Computed values

HgZn2S3 in R3, neutral Hg vacancy (site 1 of 2), 24-atom cell, from the pure elements by WC (remark: doubtful: it includes the strain energy of another functional's geometry) => formation energy E$_f$ 2.80 eV
delta-SrSiO$_3$, Na atom occupying a Sr lattice site (site 3 of 3), sublattice concentration 1/6 by r2SCAN => a-axis lattice constant 6.942 Å, b lattice parameter 6.929 Å, cell length c 9.831 Å, average of the 6 shortest interatomic distances from the doping site 2.570 Å, per-atom volume change ΔV/V$_0$ -0.233 %
CaRhN in No. 123 by PET-MAD-S 1.6 (machine-learned potential) => cell volume per atom 16.1 Å^3/atom
MoW$_2$O$_8$ in No. 38, Nb atom occupying a W lattice site (7-fold site), sublattice concentration 1/6 by r2SCAN+D3(BJ) => substitutional energy -2.40 eV